Calculated properties

* PdAg2(001) slab (#62), 18.1 Å thick: DFT (PBEsol) density of states within about 0.2 eV of the Fermi energy 0.338 states/eV per atom
* Ba3SiO (#74), hydrogen substitutional on oxygen, 1 in every 6 substituted: DFT (PBEsol) calculated E_LUMO − E_HOMO 0.000 eV